Calculated properties

Q: What does r²SCAN give for Tl3(SeO3)(OH) in R3m?
A: The density is 6.96 g/cm³, the energy relative to competing phases is 27 meV/atom and the cohesive energy (E_coh) is 3.37 eV/atom.

Task: estimate the r2SCAN+rVV10 result for rhombohedral Ca3GeS4 in R3m.
Answer: density 2.94 g/cm³, energy relative to competing phases 22 meV/atom and cohesive energy (E_coh) 4.80 eV/atom

Measurements on AgAsS2 (smithite, C2/c) find a density of 4.88 g/cm³.
Q: What does r2SCAN+rVV10 give for monoclinic AgAsS2 in Cc?
A: The density is 4.94 g/cm³, the energy relative to competing phases is 18 meV/atom and the cohesive energy (E_coh) is 3.26 eV/atom.

Task: estimate the r²SCAN result for orthorhombic BaGaSbO in Pmc21.
Answer: density 5.48 g/cm³, energy relative to competing phases -59 meV/atom and cohesive energy (E_coh) 4.23 eV/atom

Task: estimate the r²SCAN result for cubic Mg2PdCd in Fm-3m.
Answer: density 6.23 g/cm³, energy relative to competing phases 35 meV/atom, cohesive energy (E_coh) 2.55 eV/atom and N(EF) 0.29 per eV per atom

Task: estimate the r²SCAN result for orthorhombic CaCu2SiSe4 in I222.
Answer: density 4.79 g/cm³, energy relative to competing phases 85 meV/atom and cohesive energy (E_coh) 3.86 eV/atom

Task: estimate the r2SCAN+rVV10 result for tetragonal Pb3LaO4Cl in I4mm.
Answer: density 7.97 g/cm³, energy relative to competing phases 23 meV/atom and cohesive energy (E_coh) 4.94 eV/atom

Task: estimate the r²SCAN result for CaTiN2 in Pmmn.
Answer: density 3.60 g/cm³, energy relative to competing phases -93 meV/atom and cohesive energy (E_coh) 5.73 eV/atom

Q: What does r2SCAN+rVV10 give for rhombohedral PN2H in R3?
A: The density is 2.49 g/cm³, the energy relative to competing phases is 14 meV/atom and the cohesive energy (E_coh) is 4.38 eV/atom.

Task: estimate the r2SCAN+rVV10 result for α-NaFeO2-type SrHfN2.
Answer: density 8.63 g/cm³, energy relative to competing phases -90 meV/atom and cohesive energy (E_coh) 6.23 eV/atom

Q: What does r2SCAN+rVV10 give for Ba3In2O5Cl2 in I213?
A: The density is 4.79 g/cm³, the energy relative to competing phases is 123 meV/atom and the cohesive energy (E_coh) is 4.88 eV/atom.

Task: estimate the r²SCAN result for YAlGe in Cmcm.
Answer: density 5.15 g/cm³, energy relative to competing phases -29 meV/atom, cohesive energy (E_coh) 4.59 eV/atom and N(EF) 0.26 per eV per atom